crystal; space group; case; theory; remark; result; lab value
HfFe6Si6; P6/mmm, #191; -; PET-OMat-S (machine-learned potential); not the ground state; lowest optical phonon at the zone centre (negative if imaginary) 108.5 cm⁻¹; -
NiAs-type PtSn; -; -; PW91; -; lowest optical phonon at the zone centre (negative if imaginary) 72.82 cm⁻¹; -
LiZnSb; P4/nmm; -; PET-OMAD-S (machine-learned potential); -; lowest optical phonon at the zone centre (negative if imaginary) -54.36 cm⁻¹; -
NiAu2InSn; P3m1, #156; -; PET-OMat-S (machine-learned potential); -; lowest optical phonon at the zone centre (negative if imaginary) 34.83 cm⁻¹; -
B1 YAs; -; -0.75% uniaxial strain along [001]; CHGNet 0.3.0 (machine-learned potential); -; lowest optical phonon at the zone centre (negative if imaginary) 101.9 cm⁻¹; -
GeSnO4; P21/c, #14; +1.6% biaxial strain in the (001) plane; rigid-ion Morse (force field); -; lowest optical phonon at the zone centre (negative if imaginary) 153.3 cm⁻¹; -
Hf3GeO8; P-42m, #111; on the lattice of Hf3ZrO8; GGA-PBEsol; -; "lowest optical phonon at the zone centre (negative if imaginary) 80.45 cm⁻¹; mean electronic relative permittivity 4.996; long-wavelength refractive index (mean over directions) 2.235; birefringence (extraordinary less ordinary index) 0.002"; -
K2TaNbO6; P4/mmm; -1% biaxial strain in the (001) plane; GGA-PBEsol; -; "lowest optical phonon at the zone centre (negative if imaginary) -154.1 cm⁻¹; mean electronic relative permittivity 5.972; long-wavelength refractive index (mean over directions) 2.444"; KTa0.5Nb0.5O3 (alloy): refractive index = 2.275 (film, at 488 nm)
Al2PN; P-4m2, #115; -; GGA-PBE; -; lowest optical phonon at the zone centre (negative if imaginary) 211.6 cm⁻¹; -
Re4Ag; I4/mmm, #139; -; SevenNet-l3i5 (machine-learned potential); -; lowest optical phonon at the zone centre (negative if imaginary) 53.54 cm⁻¹; -
Pt2AgCu5; Cmmm, #65; -; SevenNet-l3i5 (machine-learned potential); -; lowest optical phonon at the zone centre (negative if imaginary) 68.20 cm⁻¹; -
ZrSSe; -; atomically thin sheet, +0.5% biaxial strain in its plane; SevenNet-l3i5+D3(BJ) (machine-learned potential); -; lowest optical phonon at the zone centre (negative if imaginary) 121.7 cm⁻¹; -
NaLaZr2O6; Cm; -; MACE-MPA-0+D3(BJ) (machine-learned potential); -; lowest optical phonon at the zone centre (negative if imaginary) -42.25 cm⁻¹; -
MgLi2SiS4; Pmn21; -; PET-OMat-S (machine-learned potential); -; lowest optical phonon at the zone centre (negative if imaginary) 81.76 cm⁻¹; -
Li2PtGa; F-43m; -; GGA-PBEsol; -; lowest optical phonon at the zone centre (negative if imaginary) 153.2 cm⁻¹; -
Al2CS; R3m, #160; -0.5% uniaxial strain along [1-100]; GGA-PBEsol; -; lowest optical phonon at the zone centre (negative if imaginary) 141.9 cm⁻¹; -
zircon-type LuVO4; I41/amd; -; GGA-PBE; -; lowest optical phonon at the zone centre (negative if imaginary) 94.79 cm⁻¹; -
TaMoB4; P-6m2, #187; -; PET-OMat-S (machine-learned potential); -; lowest optical phonon at the zone centre (negative if imaginary) 102.2 cm⁻¹; -
LaCuMo2O6; P4/mmm, #123; -; CHGNet 0.3.0 (machine-learned potential); -; lowest optical phonon at the zone centre (negative if imaginary) -106.0 cm⁻¹; -
LiMg2Pt; Fm-3m, #225; +1% biaxial strain in the (001) plane; GGA-PBE; -; lowest optical phonon at the zone centre (negative if imaginary) 154.8 cm⁻¹; -
SnSi4C5; P3m1; +1.5% biaxial strain in the (11-20) plane, other dimensions held; GGA-PBE; -; lowest optical phonon at the zone centre (negative if imaginary) 102.2 cm⁻¹; -
MgYGaSnN4; Pm, #6; -; PET-OMat-S (machine-learned potential); -; lowest optical phonon at the zone centre (negative if imaginary) 100.3 cm⁻¹; -
AgNa3O2; R-3m, #166; -; GGA-PBEsol; -; "lowest optical phonon at the zone centre (negative if imaginary) -71.90 cm⁻¹; mean electronic relative permittivity 3.656; long-wavelength refractive index (mean over directions) 1.912"; -
InAlN2; P3m1, #156; +1% biaxial strain in the (0001) plane; PET-OMat-S (machine-learned potential); -; lowest optical phonon at the zone centre (negative if imaginary) 152.1 cm⁻¹; -